r2SCAN meta-GGA run on BiSbSeTe₂ (space group R3m, rhombohedral), atomically thin sheet, 1-layer slab (remark: doubtful: it includes the strain energy of another functional's geometry) finished: heat of formation = -0.24 eV atom⁻¹